First-principles data

Formula, Space group, Case, Method, Result
orthorhombic Ti₂TaNb, Pmm2, (1+1) SL, r²SCAN+SOC, calculated electronic band gap 0.00 eV
RbTlF2, Amm2, 3 + 3 superlattice, rev-vdW-DF2, volume 22.5 Å³ per atom